Calculated properties

crystal; space group; theory; result
SnTi2P; #194; r²SCAN; "density 5.647 g/cm³; mean distance to the nearest neighbour 2.536 Å; lattice constant a 3.499 Å; lattice constant c 13.62 Å; mean distance from the P site to its 6 nearest neighbours 2.415 Å"
ZrW2TaC4; C2/m; r²SCAN; "density 12.82 g/cm³; mean distance to the nearest neighbour 2.202 Å; lattice constant a 10.44 Å; lattice constant b 3.156 Å; lattice constant c 5.493 Å; β of the conventional cell 100.1 °"